1. BaY2PdO5 [P4/mbm]: r2SCAN ΔH_f -2.96 eV per atom
2. RbCuO [I4/mmm]: Kwant, on bands from HSE06 with spin-orbit coupling zero-bias tunnelling resistance-area product R_0A 3.83 log₁₀ of Ω cm², J_tunnel at 0.3 V reverse bias -1.1 log₁₀ of A/cm²
3. Tb2MnSe4 [Fd-3m]: r2SCAN (remark: with a line 84% as strong at 187 cm⁻¹) phonon frequency with the largest IR intensity 125 cm-1
4. gallium niobate (GaNbO4) [I4_1md]: r2SCAN+U bulk modulus 222 GPa
5. VRh [Cmmm], (111) facet: r2SCAN surface energy γ 2.76 J m⁻²
6. BaMgTe2 [Pnma]: HSE06 computed VBM–CBM gap 1.95 eV
7. AuInTe2 [C2/c]: r2SCAN+rVV10 mean atomic volume 31.4 A^3/atom
8. Ca3CdO4 [Pmmn]: r2SCAN modulus of rigidity (G) 33 GPa, Young's modulus of elasticity 88 GPa